Computed values

Within DFT (r2SCAN), NbTi2C2N (P3m1) (on the lattice of HfTi2C2N) is found to have a phonon-limited resistivity at 300 K of 41.2 μΩ cm. Within vdW-DF-C09, Sc3MgO (Pm-3m) (remark: without LO-TO splitting) is found to have a top optical phonon of 427 cm-1. Within DFT-PBEsol, MnRh2Ga (Fm-3m) (+0.75% uniaxial strain along [001]) is found to have a density of states within about 0.2 eV of the Fermi level of 0.625 states/eV per atom, a mean Fermi velocity of 2.179 10⁵ m/s, a spin polarisation near the Fermi level of 86.69 %, a largest spin moment on one atom of 3.412 μB, an energy relative to the unstrained cell of 0.448 meV/atom and a uniaxial stress, positive in tension of 1.354 GPa. SrSb2Sc2O7 (R32, #155) was studied in DFT-PBEsol, where its hole mass (harmonic mean over directions) equals 1.625 m_e, its shear modulus (Hill average) equals 13.39 GPa, its Young's modulus (Hill average) equals 36.24 GPa, its elastic constant C11 equals 91.62 GPa and its elastic constant C12 equals 56.21 GPa.